First-principles data

## Pd<sub>2</sub>Si in P4/nmm
DFT-PBEsol results
density of states within about 0.2 eV of the Fermi energy: 0.138 states/eV per atom
G<sub>H</sub>: 59.37 GPa
E<sub>VRH</sub>: 161.3 GPa
elastic tensor component C<sub>11</sub>: 229.8 GPa
elastic tensor component C<sub>12</sub>: 174.3 GPa
elastic tensor component C<sub>13</sub>: 141.1 GPa

## V<sub>8</sub>Pt, (101)-oriented film, thickness ≈ 11 Å, indexed as {310} in the underlying cubic cell, Ta substituted for the outermost V
vdW-DF2 results
density of states within about 0.2 eV of the Fermi energy: 1.010 states/eV per atom

## ZrAuCu in I4mm, (100)-oriented surface, 3.4-Å-thick slab
r2SCAN+SOC results
remark: doubtful
density of states within about 0.2 eV of the Fermi energy: 0.436 states/eV per atom

## YNi<sub>4</sub>Sb<sub>2</sub> in P4<sub>2</sub>/mnm, (100)-oriented surface, 11.1-Å-thick slab
r2SCAN+rVV10 results
remark: doubtful: the cells may differ in a second way, such as a distortion that only some of them made, so their differences needn't come from the stated change
density of states within about 0.2 eV of the Fermi energy: 0.852 states/eV per atom

## TiZn3 in P63/mmc, (0001) surface, 6.4 Å film
DFT-HSE06 results
density of states within about 0.2 eV of the Fermi energy: 0.544 states/eV per atom

## Ti8In in I4/mmm, (100) surface, 8.9 Å film
DFT-HSE06 results
density of states within about 0.2 eV of the Fermi energy: 0.927 states/eV per atom

## full-Heusler TiRu<sub>2</sub>Si, (110)-oriented surface, 14.7-Å-thick slab
DFT-PBEsol results
density of states within about 0.2 eV of the Fermi energy: 0.310 states/eV per atom

## CrB-type NbB
DFT-HSE06 results
density of states within about 0.2 eV of the Fermi energy: 0.212 states/eV per atom
mean Fermi velocity ⟨v<sub>F</sub>⟩: 6.618 10⁵ m/s